crystal; symmetry; system; experiment; method; result
Er5As4Se; Immm; -; -; r²SCAN; "shear modulus G 62 GPa; E 150 GPa"
pyrite-type SiN₂; -; -; -; r²SCAN; maximum directional lattice thermal conductivity at 300 K from the Boltzmann transport equation with r2SCAN 216.65 W/m·K
antiperovskite InSc₃C; -; -; -; r²SCAN; "shear modulus G 89 GPa; E 208 GPa"
orthorhombic Pt₄Ba₃As₄; Immm; -; -; time-dependent r2SCAN; main EELS peak energy (TDDFT) 25.3 eV
trigonal PbSiTeO₆; P312; temperature: 300, mass of: Pb, mass: 87.6; -; Boltzmann equation in r2SCAN, with Pb's mass set to 87.6; "average lattice thermal conductivity at 300 K (BTE, r2SCAN) with the atomic mass of one element changed 6.98 W/m·K; lattice thermal conductivity along the most conductive direction at 300 K (BTE, r2SCAN, atomic mass of one element changed) 8.61 W/m·K; smallest principal component of the lattice thermal conductivity tensor at 300 K from the Boltzmann transport equation with r²SCAN and a modified mass for one element 3.73 W/m·K; lattice thermal conductivity anisotropy κ_max/κ_min at 300 K with one element's mass changed (BTE, r2SCAN) 2.31; r2SCAN BTE isotope-pure κ_ph at T = 300 K, averaged over directions, with one element assigned a different mass 7.03 W/m·K; mean relative phonon linewidth at 300 K (BTE, r2SCAN, one element's mass changed) 1.25 %"
orthorhombic SnCu₂BaSe₄; Ama2; -; -; strained cells' levels (r2SCAN, without spin-orbit coupling); deformation potential constant E_1 for electrons 2.4 eV
trigonal Al₄Ti₈CN₃; P-3m1; (10-11) slab; -; r²SCAN; E_surf 2.02 J/m²
monoclinic Pt₂CuSe₄; P2/m; -; -; r2SCAN+rVV10; net magnetization 0.00 μB/atom
Sc2SO6; P212121; -; -; r²SCAN; ΔH_f -2.54 eV atom⁻¹
trigonal NiBi₂O₆; P-31m; -; -; r2SCAN+U; "volumetric mass density 8.41 g/cm³; decomposition energy ΔE_d (compound minus competing phases) 144 meV/atom"
rhombohedral LaCr₃B₄O₁₂; R32; -; -; r2SCAN+U; ΔH_f -2.76 eV atom⁻¹
trigonal HfNiCl₆; P-31c; -; -; r2SCAN+rVV10; "volumetric mass density 3.92 g/cm³; decomposition energy ΔE_d (compound minus competing phases) -2 meV/atom; E_coh per atom 4.21 eV atom⁻¹"
LiPN2; I-42d; -; -; Boltzmann equation in r2SCAN; "fraction of the phonon thermal conductivity carried by interband tunneling at 300 K (r2SCAN BTE) 0.93 %; κ_L,max/κ_L,min at 300 K (r2SCAN, BTE) 1.11; minimum over directions of the lattice thermal conductivity κ_l at 300 K from r2SCAN Boltzmann transport 42.30 W/m·K; average phonon linewidth-to-frequency ratio at 300 K from the Boltzmann transport equation with r2SCAN 0.51 %; average κ_L at 300 K (BTE, r2SCAN) 43.82 W/m·K; direction-averaged κ_L (r2SCAN, 300 K, 20 nm grains) 11.74 W/m·K"
orthorhombic Co₆FeMn; Amm2; -; -; r²SCAN; "imaginary part of the interband dielectric function averaged over 800–2500 nm 17.1; volume-normalized absorption cross-section of a small spherical particle in water, averaged over λ = 700–1350 nm 6.1 μm² per μm³; volume-normalized absorption cross-section of a small spherical particle in water, averaged over λ = 400–700 nm 13.6 μm² per μm³"
orthorhombic MnTmGe; Pnma; -; -; r²SCAN; ΔH_f -0.71 eV atom⁻¹
orthorhombic UMg₃N₄; Cmmm; gap: HSE06, wavelength: 286, period: 78, width: 24, height: 118; -; Meep, on r2SCAN with the gap of HSE06; "wire-grid polarizer extinction ratio at 286 nm 10.8 dB; wire-grid polarizer transmittance at 286 nm 77 %"
Pb3CrO6; P21/m; -; -; Meep, on r2SCAN+U with the gap of HSE06; "wire-grid polarizer extinction ratio at 248 nm 20.9 dB; wire-grid polarizer transmittance at 248 nm 53 %"
Cd2ZnSe3; Cmc21; -; -; r²SCAN; B_0 56 GPa
Hg2CdS3; Cc; -; -; evGW0 from r2SCAN; minimum direct band gap (evGW0) 0.92 eV
double perovskite WMnBa₂O₆; Fm-3m; -; -; r2SCAN+U with independent particles and r2SCAN+U's gap, where absorption reaches 1 per μm; optical absorption edge taken at α = 1 μm⁻¹ 2.63 eV
rhombohedral PdFeNi₂O₆; R3; -; -; r2SCAN+U; ΔH_f -1.06 eV atom⁻¹
orthorhombic Ba₂Si; Pnma; (210) slab; -; r²SCAN; E_surf 0.55 J/m²
Ba3Ta6Si4O26; P-62m; temperature: 300; -; r²SCAN; "average lattice thermal conductivity κ_L at 300 K without isotope scattering (Boltzmann transport equation, r2SCAN) 3.50 W/m·K; proportion of heat-carrying phonon scattering due to four-phonon interactions in an r2SCAN BTE calculation at 300 K 8.3 %; Λ_50 at 300 K (phonon BTE, r2SCAN) 28.9 nm"
orthorhombic VNa₃O₄; Pmn2₁; -; VNa3O4 (phase not stated): formation enthalpy -1756 kJ/mol (hexagonal); r2SCAN+rVV10; ΔH_f -2.36 eV atom⁻¹